{"compound": "Ba3ScRuAsO4", "space_group": "P4/nmm", "method": "r²SCAN+rVV10", "decomposition energy (negative if stable) [meV atom⁻¹]": 13, "electronic density of states at the Fermi level N(EF) [per eV per atom]": 0.09}
{"compound": "TiTa11WSi3B14", "space_group": "Pmmn", "method": "r2SCAN", "decomposition energy (negative if stable) [meV atom⁻¹]": 12}
{"compound": "Be3B7N7Te3", "space_group": "P-3", "method": "r2SCAN", "decomposition energy (negative if stable) [meV atom⁻¹]": 40}
{"compound": "FeRuP", "space_group": "P-62m", "method": "r2SCAN", "decomposition energy (negative if stable) [meV atom⁻¹]": 23, "electronic density of states at the Fermi level N(EF) [per eV per atom]": 0.36}
{"compound": "Li2Ca2MgSn2Te6", "space_group": "R-3m", "method": "r²SCAN+rVV10", "decomposition energy (negative if stable) [meV atom⁻¹]": 37}
{"compound": "Zn4Be3H4Te5", "space_group": "P1", "method": "r²SCAN+rVV10", "decomposition energy (negative if stable) [meV atom⁻¹]": 22}
{"compound": "Nb2Co3Ge", "space_group": "P63/mmc", "method": "r2SCAN", "decomposition energy (negative if stable) [meV atom⁻¹]": 53, "electronic density of states at the Fermi level N(EF) [per eV per atom]": 0.63}
{"compound": "V2Mo2O11", "space_group": "P1", "method": "r²SCAN+rVV10", "decomposition energy (negative if stable) [meV atom⁻¹]": 21}